ScTi2PtN (I4/mcm) by PBEsol -> ρ(300 K) 36.8 uOhm cm
Sn$_{2}$CuAuPt$_{4}$ (Amm2), using the Ni$_{4}$AuCuSn$_{2}$ cell parameters by PBEsol -> ρ(300 K) 9.5 uOhm cm
Sr2PtZn (R3m) by PBEsol -> ρ(300 K) 17.3 uOhm cm
Ga$_{2}$V$_{3}$HfN$_{2}$ (P3m1) by PBEsol -> ρ(300 K) 51.2 uOhm cm
ordered Zr$_{0.25}$Ti$_{0.75}$Zn (P4mm) by PBEsol -> ρ(300 K) 37.1 uOhm cm
Al$_{3}$Pd$_{2}$IrY$_{3}$ (P$\bar{6}$2m) by r2SCAN -> ρ(300 K) 38.5 uOhm cm
Cu$_{6}$Mg$_{2}$C (Fm$\bar{3}$m) by r2SCAN -> ρ(300 K) 25.6 uOhm cm
Al$_{2}$NiZn$_{3}$La$_{2}$ (P3m1) by r2SCAN -> ρ(300 K) 53.0 uOhm cm